First-principles data

| Formula | Case | Functional | Remark | Result |
|---|---|---|---|---|
| bare Ir(111) slab | C atom (in C14H17Ru; bonded to H, 2 C and Ru; one of 4 alike) of reacted Ru(EtCp)2 (split into C14H17Ru (on Ir) and H (on Ir)), at a coverage of 0.98/nm² | RPBE ΔSCF on r2SCAN+rVV10 geometries | its lab check passed, but had no case like this; other products may be lower; a charge-transfer final state, so the main line may lie higher | C 1s core-electron binding energy (CEBE) from E_F on a scale anchored to one measured line 284.54 eV |
| a-SiO2 with OH coverage of 4.1 nm⁻² | C atom (in CH3Al; bonded to 3 H and Al) of the adsorbed product of the step O-H* + O-AlMe2* → (O)2AlMe* + CH4 (earlier: AlMe3 monomer binds at O-H and loses Me as CH4), at a coverage of 0.69/nm² | HSE06 ΔSCF on r2SCAN+rVV10 geometries | its lab check passed, but had no case like this; one small patch, and a learned potential made the glass; the surface is metastable, as it has a lower form; the product may have lower forms | BE(C 1s) relative to E_vac of the surface prior to adsorption (single-line experimental calibration) 290.19 eV |